Calculated properties

Formula  Space group  Method  Remark  Result
Mn₄Ir₃PtSn₄  P4̄3m, #215  DFT (PBEsol)  not the ground state  ΔH_mix relative to MnPtSn (F4̄3m) and MnIrSn (F4̄3m) 0.740 meV atom⁻¹; polycrystalline Poisson's ratio ν (Hill average) 0.389; longitudinal wave speed cL in a polycrystal 3.976 km s⁻¹; transverse sound velocity vt of the polycrystalline aggregate 1.694 km s⁻¹; Debye temperature (elastic) 214.8 K
Mn₂IrPtSn₂  P4̄m2, #115  r2SCAN meta-GGA  doubtful  ΔH_mix relative to MnPtSn (F4̄3m) and MnIrSn (F4̄3m) 3.548 meV atom⁻¹
Mn4IrPt3Sn4  P-43m  optB88-vdW  doubtful: it includes the strain energy of another functional's geometry  ΔH_mix relative to MnPtSn (F4̄3m) and MnIrSn (F4̄3m) 1.392 meV atom⁻¹